| formula | symmetry | case | theory | remark | result |
|---|---|---|---|---|---|
| HfNI | R-3m | - | r2SCAN+rVV10 | - | exfoliation energy 18.7 meV/Å²; exfoliation energy per atom 37 meV atom⁻¹; monolayer E<sub>vac</sub> − E<sub>VBM</sub> 5.32 eV |
| polar orthorhombic zirconia | - | Fe substitutional on Zr | r2SCAN with HSE06 band edges | - | full width at half maximum of the emission band at 300 K for hole capture at charge -2 0.61 eV |
| wurtzite AlN | P63mc | O on N's site next to a vacancy of N | DFT-r2SCAN | - | (+2/+1) double donor level above the valence band 2.86 eV; (+1/0) donor level above the valence band 3.43 eV; acceptor ionization energy (0/-1) 4.01 eV; (-1/-2) double acceptor level above the valence band 4.68 eV |
| (20-1)-oriented monoclinic barium diselenide surface | C2/c, no. 15 | Se termination above Ba | r2SCAN+rVV10 | - | filled surface-state position with respect to the VB maximum 0.12 eV; lowest empty surface level below the bottom of the conduction band 0.70 eV; isotropic surface stress f (tensile positive) -0.2 N/m |
| (0001)-oriented hexagonal LaPt<sub>2</sub>In surface | P6<sub>3</sub>/mmc, no. 194 | half a plane of In termination above Pt | DFT-r2SCAN | - | vacuum work function 4.01 eV |
| monoclinic Zn<sub>3</sub>TeSe<sub>2</sub> | Cc, no. 9 | Te-on-Zn antisite defect, site 4a: 0.03 0.41 0.02 | r2SCAN+rVV10 with HSE06 band edges | - | (-1/-2) double acceptor level above the valence band 1.92 eV; (-1/-2) double acceptor level below the conduction band 0.36 eV |
| monoclinic AgMg<sub>3</sub>Cl<sub>8</sub> | C2/m, no. 12 | - | r2SCAN+rVV10 | - | atomic volume 22.5 Å³/atom |
| (310)-oriented tetragonal Ca<sub>5</sub>TeSe<sub>4</sub> surface | I4/m, no. 87 | Ca termination above Ca<sub>3</sub>TeSe<sub>4</sub>, from the bulk band edges | DFT-HSE06 | - | electron affinity (EA) 2.36 eV |
| cubic Zn<sub>4</sub>P<sub>6</sub>N<sub>12</sub>S | I-43m, no. 217 | S interstitial | r2SCAN with HSE06 band edges | - | full width at half maximum of the emission band at 300 K for hole capture at charge -1 0.68 eV |
| orthorhombic tin telluride | Pnma, no. 62 | Sn-on-Te antisite defect, growth conditions giving the lowest defect formation energy | r2SCAN+rVV10 with HSE06 band edges | - | ΔE<sub>f</sub>(q = +2) with the Fermi energy at the VBM 1.61 eV; ΔE<sub>f</sub>(q = +1) with the Fermi energy at the VBM 1.37 eV; ΔE<sub>f</sub>(q = 0) with the Fermi energy at the VBM 1.25 eV; ΔE<sub>f</sub>(q = -1) with the Fermi energy at the VBM 1.50 eV; ΔE<sub>f</sub>(q = -2) with the Fermi energy at the VBM 1.85 eV |
| alpha-quartz silica | P3<sub>2</sub>21, no. 154 | N substitutional on O next to Na at an interstitial site | DFT-HSE06 | the host may rearrange around N_O–Na_i(-2); some electrons of N_O–Na_i(-2) may be the host's own; shallow levels aren't counted | lowest stable q -2 e |
| cubic MgTiIrAl | F-43m, no. 216 | Al-site vacancy | r2SCAN with HSE06 band edges | - | acceptor ionization energy (0/-1) 0.01 eV; (0/-1) acceptor level below the conduction band 1.61 eV; (-1/-2) double acceptor level above the valence band 0.04 eV; (-1/-2) double acceptor level below the conduction band 1.58 eV; (-2/-3) triple acceptor level above the valence band 0.10 eV; (-2/-3) triple acceptor level below the conduction band 1.53 eV |
| tetragonal BaSi<sub>2</sub>P<sub>2</sub> | P4<sub>2</sub>mc, no. 105 | - | r2SCAN with HSE06 band edges | - | p-type Fermi-level pinning energy relative to the valence band maximum -0.52 eV; E<sub>C</sub> − E<sub>F</sub> at the n-type dopability limit 0.06 eV |
| (100)-oriented monoclinic BaV<sub>4</sub>O<sub>9</sub> surface | P2/c, no. 13 | half a plane of Ba termination above O | r2SCAN+U | - | computed E<sub>g</sub>(surface) 1.13 eV |
| Nb2RuPdSn2 | I-42d | (001) surface, ending in Nb2Sn2 over RuPd | DFT-r2SCAN | - | vacuum work function 4.20 eV |
| Mg2CdZn2Te5 | I-4m2 | Al on Mg's site, in the growth that favours it most | r2SCAN+rVV10 with HSE06 band edges | further charges may be stable | ΔE<sub>f</sub>(q = +1) with the Fermi energy at the VBM -1.05 eV; ΔE<sub>f</sub>(q = -1) with the Fermi energy at the VBM 3.42 eV |
| monoclinic Ag<sub>2</sub>Ti<sub>4</sub>O<sub>9</sub> | C2/m, no. 12 | Ti interstitial | r2SCAN with HSE06 band edges | further charges may be stable | PL FWHM (300 K, electron capture, initial charge +3) 0.44 eV |
| Ca(N3)2 | Fddd | self-trapped hole | DFT-r2SCAN | - | trapping energy E<sub>trap</sub> 0.67 eV; energy level above the valence band maximum 1.60 eV; lattice deformation energy 0.93 eV; migration barrier 0.05 eV |
| BaTe2F10 | C2/c | (20-1) surface, ending in 2 F over F, from the bulk band edges | DFT-HSE06 | - | electron affinity (EA) 2.41 eV |
| (10-11)-oriented rhombohedral Ba<sub>2</sub>MnB<sub>6</sub>O<sub>12</sub> surface | R-3, no. 148 | O termination above O, from the bulk band edges | DFT-HSE06 | - | electron affinity (EA) 1.00 eV |
| (100)-oriented monoclinic Y<sub>2</sub>Mn<sub>2</sub>B<sub>2</sub>C surface | C2/m, no. 12 | half a plane of C termination above Y | DFT-r2SCAN | - | displacement of surface carbon atoms away from the middle of the slab -0.26 Å |
| (100)-oriented scandium aluminate perovskite surface | Pnma, no. 62 | 2 O termination above Sc, from the bulk band edges | DFT-r2SCAN | - | valence band maximum below the vacuum level 7.05 eV |
| cubic Ga<sub>4</sub>SbAs<sub>3</sub> | P-43m, no. 215 | Mg substitutional on Ga | r2SCAN+rVV10 with HSE06 band edges | - | acceptor ionization energy (0/-1) 0.03 eV; (0/-1) acceptor level below the conduction band 0.80 eV |
| triclinic Sb<sub>2</sub>F<sub>13</sub> | P-1, no. 2 | - | r2SCAN+rVV10 | - | net spin moment with SOC 1.00 μB per formula unit |
| CaPdF4 | I4/mcm | (100) surface, ending in 2 F over CaPd, from the bulk band edges | DFT-r2SCAN | - | electron affinity (EA) 5.46 eV |
| aragonite (calcium carbonate) | - | Pr substitutional on Ca | r2SCAN with HSE06 band edges | further charges may be stable; 4f levels left out | (+1/-1) transition level above the valence band 4.28 eV; (+1/-1) transition level below the conduction band 1.93 eV |
| AgInP2O7 | P21/c | (001) surface, ending in half a plane of In over Ag, O, 2 O, 2 O, O, O, P, P, P, P, O, O, 2 O, 2 O, O, Ag, 2 In and Ag, from the bulk band edges | DFT-r2SCAN | - | valence band maximum below the vacuum level 7.74 eV |
| NaLaGa4S8 | Fddd | Si on Ga's site, site 32h at 0.12 0.26 0.75 | DFT-HSE06 | further charges may be stable | (+1/0) donor level above the valence band 3.13 eV; donor ionization energy (+1/0) 0.10 eV; acceptor ionization energy (0/-1) 3.19 eV; (0/-1) acceptor level below the conduction band 0.03 eV |
| orthorhombic Mg<sub>2</sub>GaPN<sub>4</sub> | Pmn2<sub>1</sub>, no. 31 | Al substitutional on Mg, growth conditions giving the lowest defect formation energy | r2SCAN with HSE06 band edges | - | energy of defect formation with the Fermi level at the gap centre 0.18 eV |
| orthorhombic ZnAlON | Pmc2<sub>1</sub>, no. 26 | Mg substitutional on Al | r2SCAN with HSE06 band edges | further charges may be stable | acceptor ionization energy (0/-1) 0.99 eV; (0/-1) acceptor level below the conduction band 2.45 eV |
| spinel silicon nitride | - | N-site vacancy | r2SCAN with HSE06 band edges | - | (+3/+2) triple donor level above the valence band 1.08 eV; (+3/+2) triple donor level below the conduction band 3.67 eV; (+2/+1) double donor level above the valence band 1.38 eV; (+2/+1) double donor level below the conduction band 3.37 eV; (+1/0) donor level above the valence band 3.93 eV; donor ionization energy (+1/0) 0.82 eV |
| (001)-oriented orthorhombic CsCuS<sub>4</sub> surface | P2<sub>1</sub>2<sub>1</sub>2<sub>1</sub>, no. 19 | Cs termination above S | r2SCAN+rVV10 | - | specific surface energy 0.24 J/m^2 |